Computed values

[r2SCAN+rVV10] FeSn₂(CN)₆ in P3̄: me* in the ab plane = 1.8 m₀, me* along c = 3.8 m₀
[r²SCAN] Ta4VW5 in P4/mmm: reflectance at 450 nm = 51 %, reflectance at 550 nm = 50 %, reflectance at 633 nm = 54 %, reflectance at 650 nm = 56 %
[r2SCAN+rVV10 shifted to the HSE06 gap] GeO2N in P2/m: direct optical absorption onset E_onset at 1 μm⁻¹ = 5.32 eV, theoretical onset energy in excess of the band gap Eg = 0.11 eV, direct optical absorption onset E_onset at 10 μm⁻¹ = 6.14 eV, α at 589 nm (direct transitions only) = 0.00 per μm, maximum theoretical PV efficiency for a 0.5-micrometer-thick absorber (direct absorption only) = 0.0 %
[HSE] K₃Np₃SnS₈ (potassium neptunium tin sulfide) in R3̄m: theoretical band gap = 0.00 eV
[r2SCAN+rVV10] CeOBr₂ in P6₃/mmc: nearest-neighbour bond length d(Ce–O) = 2.23 Å, nearest-neighbour bond length d(Ce–Br) = 3.06 Å
[r2SCAN+rVV10] stannite Ag₂ZnSnTe₄: reflection dip wavelength λ_dip = 700 nm, dip reflectance = 28 %
[HSE] Sc₆BiSb₂As₃ in C2/m: theoretical band gap in the presence of spin-orbit coupling = 0.00 eV
[r²SCAN] intermetallic Y₂PdPt in P2₁/m: heat of formation = -1.14 eV/atom
[r²SCAN] intermetallic Sc₂CoIn in P4/mmm: ε2 at 0.5 eV excluding the intraband (Drude) term = 28, ε2 at 0.75 eV excluding the intraband (Drude) term = 27, ε2 at 1 eV excluding the intraband (Drude) term = 15, ε2 at 1.25 eV excluding the intraband (Drude) term = 14, ε2 at 1.5 eV excluding the intraband (Drude) term = 15, ε2 at 2 eV excluding the intraband (Drude) term = 15
[r²SCAN] Sr₂Cu₄AuSb₃ (strontium copper gold antimonide) in P4̄m2: ε2 at 0.5 eV excluding the intraband (Drude) term = 27, ε2 at 0.75 eV excluding the intraband (Drude) term = 16, ε2 at 1 eV excluding the intraband (Drude) term = 19, ε2 at 1.25 eV excluding the intraband (Drude) term = 19, ε2 at 1.5 eV excluding the intraband (Drude) term = 15, ε2 at 2 eV excluding the intraband (Drude) term = 15
[r²SCAN] LaCrSi in Pnma: maximum spin moment within an atomic sphere = 3.51 μ_B, energy difference E_non-AM − EAM between the most stable non-altermagnetic and altermagnetic orders = -208 meV per magnetic atom
[r2SCAN+U] GaNbVO₆ (gallium niobium vanadium oxide) in P4₂nm: nearest-neighbour bond length d(V–O) = 1.90 Å, nearest-neighbour bond length d(Nb–O) = 1.93 Å, nearest-neighbour bond length d(Ga–O) = 1.95 Å